Calculated properties

cubic copper in No. 225, vacancy-mediated migration of hafnium, replacing copper, with a copper-site vacancy as its partner | optB86b-vdW on r2SCAN geometries (remark: not checked against measurements) | activation energy for migration in three dimensions: 0.63 eV | energy of the highest solute–vacancy exchange transition state above the lowest-energy solute–vacancy pair: 0.40 eV | solute–vacancy binding energy (positive = attractive): 0.19 eV
diffusion of the W self-interstitial along the (112)[1-10] symmetric tilt grain boundary in C11b WSi2 | DFT-r2SCAN (remark: not checked against measurements; a path might leave an antisite behind; may depend on the cell's width) | E$_m$ along [11-1]: 2.78 eV | excess migration barrier over bulk for the easiest direction: 0.63 eV | migration barrier in the easiest direction minus the bulk's, plus the segregation energy: -5.87 eV
diffusion of the Al vacancy in bulk CoAl | DFT-r2SCAN (remark: this method missed its lab check; the host has moments that may be an artifact; not relaxed in its magnetic state; a lower path may exist) | migration energy barrier: 3.09 eV
cubic ruthenium monosilicide in No. 221, Ru_Si-V_Si pair | RPBE (remark: the same calculation in r2SCAN missed its lab check on diffusion in compounds; uses lower magnetic states in which it wasn't relaxed) | E$_m$: 1.72 eV | diffusion activation energy Q, E$_f$ + E$_m$, stoichiometric composition at 300 °C: 6.44 eV